Calculated properties

Ba3Sr(001) surface (Cmcm, no. 63), 6.8 Å thick film
functional: HSE12s
work function: 2.35 eV

CaHgI2 (R-3m), (11-20) surface, 11.0 Å film
functional: r²SCAN
electron affinity: 2.27 eV